- α-MnSe (Fm-3m): r2SCAN+rVV10 formation energy -0.9 eV atom⁻¹; vs lab value: formation enthalpy -37 kcal/mol (298 K)
- Zr2Fe13O20 (I-4, No. 82): DFT (r2SCAN) formation energy -1.9 eV atom⁻¹
- Co3La2O7 (P2_1, No. 4), (011) surface plane: DFT (r2SCAN) surface energy per unit area 1.0 J m-2
- NaCdBi (P4/nmm): G0W0@HSE06 with spin-orbit coupling signed inversion gap at the G0W0 level (negative when bands are inverted) -0.76 eV, energy margin of the topological classification (G0W0) 0.49 eV, lasting inversion energy E_inv at the G_0W_0 level 0.00 eV
- MgLiH3 (R3c, No. 161): hybrid DFT (HSE06) calculated lowest direct bandgap 5.45 eV
- Al2Nb3C (P4_132, No. 213): r2SCAN+DMFT at 600 K with a fixed double counting magnetic-ion contribution to the states at the poorer edge of the DMFT gap (0 if there is no gap or a wide band sets it) 0.00 %
- Sr8Ru4WTeO24 (P2/m): DFT (r2SCAN) formation energy -2.2 eV atom⁻¹
- HgCeRbO3 (Pmmn, No. 59): DFT (r2SCAN) V/N 19 Å³/atom